Simulation summary

At the MACE-MPA-0 (machine-learned potential) level, Zr3NbTa6Si8 (P1, No. 1) shows a VRH shear modulus G of 107.6 GPa, a Young's modulus (Voigt–Reuss–Hill average) of 272.3 GPa, a Voigt-Reuss-Hill Poisson ratio ν_VRH of 0.265, a longitudinal wave velocity of the polycrystalline aggregate of 6.007 km s⁻¹, a speed of sound (shear waves, polycrystal) of 3.394 km s⁻¹ and a ΘD (elastic) of 440.9 K.
According to HSE, V2NbIr3 (P4/mmm, No. 123) has a formation enthalpy of -0.61 eV atom⁻¹.
At the OFR2 level, Al5PSb4 (R3m) shows a harmonic mean of the directional hole effective masses of 0.223 m_e.
According to r²SCAN, TiRhCoTl (I-4m2) has a net spin moment of 0.00 μB/atom.
According to PET-MAD-S 1.6 (machine-learned potential), Y3CuAg2Al3 (P-62m) has a volume of 20.7 Å3/atom.
According to GGA-PBEsol, Fe2Co5Ni3 (C2/m) has a ρ_calc of 9.173 g/cc, a mean nearest-neighbor separation of 2.433 Å, a unit-cell edge length a of 7.747 Å, a lattice parameter b of 3.501 Å, a lattice parameter c of 7.774 Å and a lattice angle β of the conventional cell of 90.63 degrees.
At the GGA-PBEsol level, FeBiO4 (I41md) shows a formation enthalpy of -1.11 eV atom⁻¹.
According to LAK, TaRh (Pm-3m, No. 221) has a formation enthalpy of -0.23 eV atom⁻¹.